Calculated properties

With DFT (PBEsol), we obtain for Zr₂RuPt₃Si₄ in P4̄m2 (under 20 GPa pressure) a volume of 14.6 Å³/atom.
Calculations on ZrS₂I₂ in P1̄ ((001) in-plane biaxial strain of +1.5%, no out-of-plane cell relaxation) with rev-vdW-DF2 yield a calculated smallest direct gap of 1.209 eV.
Calculations on BaNiPdP₄ in I4̄m2 (-0.5% uniaxial strain parallel to [100]) with MS0 yield a density of states within about 0.2 eV of the Fermi level of 0.347 states/eV per atom.
With WC, we obtain for Sc₅HfN₅ in C2/m (under 3 GPa pressure) a density of states within about 0.4 eV of the Fermi level of 0.282 states/eV per atom.
Calculations on AlB2-type TiB₂ with MGGAC yield a density of states within about 0.2 eV of the Fermi level of 0.133 states/eV per atom.
Calculations on Pt2Ni3Al5 in C2/m (-1.5% biaxial strain in the (001) plane) with DFT (r2SCAN) yield a lattice constant a of 12.59 Å, a lattice constant b of 4.061 Å, a lattice constant c of 5.176 Å, a density of 9.193 g/cm³, a mean distance to the nearest neighbour of 2.491 Å and a shortest distance from Ni to its first shell of neighbours of 2.470 Å.
Calculations on Ag₂ZnSnSe₂Te₂ in C2 with mBJ yield a mean electron effective mass of 0.11 m_e.
Calculations on MnRuCoGa in R3m with DFT (r2SCAN) (remark: doubtful) yield a volume of 12.7 Å³/atom.
With HSE12s, we obtain for SrCu₂SiS₄ in P4̄2c a calculated band gap of 2.12 eV. Experiment gives SrCu2SiS4 (trigonal) a band gap of 3.04 eV.
Calculations on C₄Br₄S₃ in P1̄ (at the lattice parameters of C₄Cl₄S₃) with rVV10 (remark: doubtful) yield a hole mass (harmonic mean over directions) of 2.546 m_e.
With rVV10, we obtain for C₂₀H₈F₂Mn₂O₈S₂ in P1̄ a shear modulus (Hill average) of 3.97 GPa, a Young's modulus (Hill average) of 10.75 GPa and a Poisson's ratio (Hill average) of 0.355.
With hybrid DFT (HSE06), we obtain for SrP₂PtO₆ in R3̄m a calculated band gap of 2.42 eV.
With rVV10, we obtain for C₂H₄S₂ in Pna2₁ a volume of 13.5 Å³/atom.
With hybrid DFT (HSE06), we obtain for K₃Na₂AuO₂Te in P4̄m2 ((001) biaxial strain, ε = -2%) a mean electron effective mass of 1.00 m_e.
With hybrid DFT (HSE06), we obtain for TiPt₃Li₂ in Cmmm a bulk modulus of 146 GPa.
With DFT (r2SCAN), we obtain for Pb₂CdS₂Se in C2/m a volume of 25.5 Å³/atom.
Calculations on YRuIr in Imma with HLE17 yield a density of states within about 0.2 eV of the Fermi level of 0.898 states/eV per atom.
With hybrid DFT (HSE06), we obtain for MgV₂O₂F₈ in C2/m (under 1 GPa pressure) a calculated band gap of 5.20 eV.
Calculations on Y2MnZrS6 in R3 (+1.6% biaxial strain in the (10-10) plane, other dimensions held) with PET-OMat-S (machine-learned potential) yield an energy relative to the unstrained cell of 4.829 meV/atom and a mean in-plane stress, positive in tension of 2.021 GPa.
Calculations on TaV2Ge2 in P4/mbm (+2% uniaxial strain along [100], other dimensions held) with LAK yield a density of states within about 0.2 eV of the Fermi level of 0.677 states/eV per atom, an energy relative to the unstrained cell of 1.431 meV/atom and a uniaxial stress, positive in tension of 3.375 GPa.
Calculations on Mo₈Ni in I4/mmm with DFT (PBEsol) yield a formation energy of 0.11 eV/atom.
Calculations on MnAlSi in P4/nmm with DFT (PBEsol) yield a lowest optical phonon at the zone centre (negative if imaginary) of 174.1 cm⁻¹.
Calculations on Ir₃RuTe₈ in R3̄ with SevenNet-0 (machine-learned potential) (remark: without LO-TO splitting) yield a highest zone-center phonon frequency of 163 cm-1.
With DFT (r2SCAN), we obtain for Mn₃SnGe₂ in P6/mmm a net magnetic moment of 1.12 μB/atom.